Computed values

HSE06 predicts that Br5Cs3Cu2 (space group Pnma) has a computed direct gap Eg^dir of 3.90 eV and a computed band gap with SOC of 3.87 eV. r2SCAN+rVV10 gives Ag2F18Hg2Ni (space group P-3) a calculated density of 5.65 g/cm³, a decomposition energy ΔEd (compound minus competing phases) of 16 meV per atom and an E_coh of 2.49 eV per atom. r²SCAN gives C4Sc3Ti3 (space group C2/m) a calculated density of 3.93 g/cm³, a decomposition energy ΔEd (compound minus competing phases) of 32 meV per atom, an E_coh of 6.43 eV per atom and a density of states at the Fermi level of 0.50 per eV per atom. r²SCAN gives CaInPbPd (space group Cmc21) a cell volume per atom of 23.9 Å³ per atom. r2SCAN+rVV10 gives CsInB2N2 (space group R-3m) a maximum local magnetic moment of 0.08 μB, a magnetic polarization J of 0.01 T, a modulus of the electron spin polarization P(EF) of 14 % and an energetic preference for ferromagnetism over the lowest-lying alternative ordering of 14 meV per magnetic atom. r²SCAN predicts that the (001) surface of In31Bi29O (space group Cm) (remark: on the InBi14 side of (001), next to In and O) has a dissociative adsorption barrier of gas-phase H2 (r2SCAN) of 0.84 eV, a r2SCAN saddle-point energy for H2 dissociation of 0.84 eV and a final-state energy for H2 dissociation onto adjacent sites (r2SCAN) of -0.29 eV. GGA-PBEsol predicts that AsPRuSi (space group Pmc21) has a ΔHf of -0.39 eV per atom. HSE06 gives Ag2GeSe4Zn (space group I-42m) a computed VBM–CBM gap of 0.82 eV. r²SCAN predicts that the (10-12) facet of AlCCr2 MAX phase has an electron work function of 4.16 eV. r²SCAN predicts that the (101) facet of GaLa2N3 (space group C2/c) has an E_vac − E_VBM of 3.37 eV. r2SCANh gives HgGaO2 (space group P2/m) a magnetization M of 0.00 μ_B/atom. r²SCAN gives the (110) facet of CLaNTh (space group P4/nmm) a surface formation energy of 0.70 J m-2. r²SCAN gives the (110) facet of Ga20O39Sn5Te (space group Cm) (remark: may be polar) a surface formation energy of 1.20 J m-2. r²SCAN predicts that BiHf23O48 (space group F222) has a calculated density of 10.46 g/cm³, a decomposition energy ΔEd (compound minus competing phases) of 57 meV per atom and an E_coh of 7.59 eV per atom. r²SCAN predicts that the (10-11) surface of beta-V2N (space group P-31m) has a surface formation energy of 2.95 J m-2. r2SCAN+rVV10 predicts that CuHgInTe3 (space group Cm) has a calculated density of 6.72 g/cm³, a decomposition energy ΔEd (compound minus competing phases) of 4 meV per atom and an E_coh of 2.78 eV per atom.